Computed values

| Crystal | System | Method | Remark | Result |
|---|---|---|---|---|
| amorphous InGaZnO4 | O atom (bonded to 1 In, 1 Ga and 2 Zn; to 1 In, 1 Ga and 1 Zn without the defect; 2.37 Å from the defect) at an O vacancy holding one H (charge +1; as H on metal; the missing O was bonded to 1 Ga and 2 Zn; nearest metals Zn at 1.9 Å, Zn at 2.1 Å, Ga at 2.1 Å, Zn at 2.8 Å and In at 3.3 Å) | LAK on r²SCAN geometries | such values missed their lab check; a learned potential made the glass; includes a lasting rearrangement of the glass | quadrupole coupling C_Q of ¹⁷O -2.29 MHz |
| amorphous phase of In-Ga-Zn-O with 4:2:3 cation stoichiometry | O atom (neighbours Zn at 2.09 Å (which has 3 O), In at 2.12 Å (5 O), In at 2.15 Å (6 O), In at 2.20 Å (6 O); 2.58 Å from the defect) at an O vacancy holding one H (charge +1; as H on metal; the missing O was bonded to 1 In, 1 Ga and 2 Zn; nearest metals Zn at 1.8 Å, Zn at 2.1 Å, In at 2.5 Å, Ga at 2.9 Å and Zn at 3.4 Å) | LAK on r²SCAN geometries | such values missed their lab check; a learned potential made the glass | quadrupole coupling C_Q of ¹⁷O 1.94 MHz; field-gradient asymmetry η 0.73 |
| amorphous oxide of In and Ga in the atomic ratio 3:1 | O atom (bonded to 3 In and 1 Ga at 1.99 to 2.21 Å), defect-free, melt-quenched sample 1 | LAK on r²SCAN geometries | such values missed their lab check; a learned potential made the glass | quadrupole coupling C_Q of ¹⁷O -1.91 MHz |
| amorphous phase of In-Ga-Zn-O with 10:1:1 cation stoichiometry | O atom (bonded to 3 In; 2.89 Å from the defect) at interstitial H (charge +1; as a hydroxyl; nearest metals In at 2.5 Å, In at 2.6 Å, Zn at 2.8 Å, In at 3.1 Å and Ga at 3.3 Å) | LAK on r²SCAN geometries | such values missed their lab check; a learned potential made the glass | quadrupole coupling C_Q of ¹⁷O 4.04 MHz |